CaIn4Sn (space group Cmcm), 119Sn Mössbauer resonance
functional: r2SCAN
isomer shift at Sn nuclei (CaSnO3 or SnO2 standard): 2.73 mm/s
tin quadrupole splitting Δ: 1.10 mm/s
principal EFG component Vzz at the Sn site: -13.0 ×10²¹ V/m²
tin electric field gradient (EFG) asymmetry parameter: 0.33